Computed values

BiHfZr (space group P4/nmm, No. 129); r²SCAN; mean Bader charge on hafnium atoms 0.55 e; mean Bader charge on zirconium atoms 1.14 e; mean Bader charge on bismuth atoms -1.69 e